Crystal	Symmetry	Case	Functional	Remark	Surface energy [J/m²]
TiNb4Mo5	P4/mmm	(101) surface, 12.5 Å film	r2SCAN+SOC	doubtful: it includes the strain energy of another functional's geometry	2.96
(110) N₃O₂Ti₈ surface	No. 12	5.0 Å thick film	LDA	doubtful: it includes the strain energy of another functional's geometry	2.58
(001) Ir₃Mg₂Zn₆ surface	No. 12	9.5 Å thick film	r2SCAN+SOC	-	1.51
(100) Al₂Cu₅Si surface	No. 139	5.6 Å thick film	r2SCAN	-	1.37